First-principles data

ωB97M-V//r2SCAN+rVV10 predicts that the reaction O-H* + Ru(EtCp)2 → O-Ru(EtCp)* + EtCpH (Ru(EtCp)2 = bis(ethylcyclopentadienyl)ruthenium) at a full inhibitor layer of CF3COOH (bound by CF3COOH + OH* → C2O2F3* + H2O; 3.4 per nm²) on OH-terminated amorphous SiO2 (4.1 OH nm⁻²) (1.45 nm² supercell) (remark: not checked against measurements; a higher saddle may lie on the way; crowded by its periodic images; from a constrained structure, not a true saddle; one patch of a glass that a learned potential made; the slab has a lower form) has an activation energy from the adsorbed state of 3.71 eV.
RPBE//r2SCAN+rVV10 predicts that the etch step (*Si)2(*SiI)SiI + HI(g) → (*Si)(*SiI)SiI2 + *SiH (HI breaking the Si-Si back bond) on silicon (100) surface in the 2×1 reconstruction with one iodine atom at each end of every dimer (1.18 nm² surface cell) (remark: r2SCAN+rVV10 missed its lab check on barriers; a lower path may exist; includes the strain of a crowded layer) has an activation barrier relative to the adsorbed reactants of 3.57 eV, a relative TS energy (separated reactants = 0) of 3.60 eV, a backward activation energy Ea,b of 1.25 eV and an overall energy barrier (largest rise from any state to a later one) of 3.60 eV.